Computed values

ClOSc (Pmmn), temperature: 300 / Boltzmann equation in PET-MAD, on a structure that the potential relaxed and DFT didn't / share of the lattice thermal conductivity that is tunnelling between modes at 300 K by the Boltzmann equation in a learned potential 2 % / share of the heat-carrying phonons' scattering that is by four-phonon collisions at 300 K by the Boltzmann equation in a learned potential 17 % / free path beyond which half of the heat is carried at 300 K by the Boltzmann equation in a learned potential 18.7 nm / lattice thermal conductivity along a at 300 K by the Boltzmann equation in a learned potential 10.26 W/(m K) / lattice thermal conductivity along b at 300 K by the Boltzmann equation in a learned potential 15.43 W/(m K) / lattice thermal conductivity along c at 300 K by the Boltzmann equation in a learned potential 0.49 W/(m K)
CsGaSnTe4 (I222), temperature: 300 / Boltzmann equation in PET-MAD, on a structure that the potential relaxed and DFT didn't / share of the lattice thermal conductivity that is tunnelling between modes at 300 K by the Boltzmann equation in a learned potential 7 % / share of the heat-carrying phonons' scattering that is by four-phonon collisions at 300 K by the Boltzmann equation in a learned potential 17 % / free path beyond which half of the heat is carried at 300 K by the Boltzmann equation in a learned potential 16.4 nm